HSE06 ΔSCF on r²SCAN+rVV10 geometries predicts that a surface Zn atom (bonded to H, 2 F and 2 O; 0.9 Å below the adsorbate-free surface's top heavy atom) beside reacted B2H6 (rearranged) on wurtzite ZnO(10-10) fluorinated to 11.9 F/nm² (0.75 nm⁻² coverage) (remark: its lab check passed, but had no case like this; the surface is metastable, as it has a lower form; its calibration, in a metal, may not carry over; other products may be lower) has an E_B(Zn 2p3/2) (adsorbate-free surface E_vac = 0, calibrated to one experimental line) of 1028.78 eV.